Simulation summary

According to DFT (r2SCAN), Li_i at the 30° In-core Shockley partial in cubic InP (No. 216) (Burgers vector 1/6⟨112⟩, line along ⟨110⟩, glide plane (111), core structure: glide set, with its core atoms paired along the line, one defect per 16.7 Å of line) (remark: this method missed its lab check in Si; includes the potential of a charged line, which depends on the cell) has a binding energy to the dislocation (positive if they attract, charge +1) of 0.36 eV.
At the HSE06 on r2SCAN geometries level, interstitial N at the Si core of the Frank partial of vacancy type in SiC (P63mc) (4H polytype, Burgers vector 1/4[0001], line along ⟨11-20⟩, fault plane (0001), lowest core structure found, one defect per 12.3 Å of line) (remark: the same calculation in r2SCAN missed its lab check in Si; the clean core has a lower form, which was corrected for) shows a binding energy to the dislocation (positive if they attract, charge 0) of 5.04 eV, a binding energy to the dislocation (positive if they attract, charge +1) of 5.52 eV and a binding energy to the dislocation (positive if they attract, charge -1) of 5.09 eV.
At the dielectric-dependent r2SCAN hybrid on r2SCAN geometries level, Cr substituting for Si at an undissociated 60° dislocation in cubic Si (No. 227) (Burgers vector 1/2⟨110⟩, line along ⟨110⟩, glide plane (111), core structure: glide set, with a 5/7 ring and its core atoms paired along the line, one defect per 15.4 Å of line) (remark: the same calculation in r2SCAN missed its lab check) shows a binding energy to the dislocation (positive if they attract, charge 0) of 1.24 eV.
According to HSE06 on r2SCAN geometries, Ga-core undissociated 60° dislocation with Si on the As site, in cubic GaAs (No. 216) (Burgers vector 1/2⟨110⟩, line along ⟨110⟩, glide plane (111), core structure: glide set, with a 5/7 ring and a single period, one defect per 16.0 Å of line) (remark: the same calculation in r2SCAN missed its lab check in Si; includes the potential of a charged line, which depends on the cell) has a binding energy to the dislocation (positive if they attract, Fermi level 0.17 eV above the valence band) of 0.40 eV and a binding energy to the dislocation (positive if they attract, Fermi level 1.08 eV above the valence band) of 0.40 eV.